rhombohedral Sc3AlTe6 [R-3, rhombohedral]; SCAN+rVV10; enthalpy of formation: -1.1 eV per atom
monoclinic AgBi2Se3Cl [P2_1/m, monoclinic], (010) facet, 4.1 Å slab; MS1; E_vac − E_VBM: 5.5 eV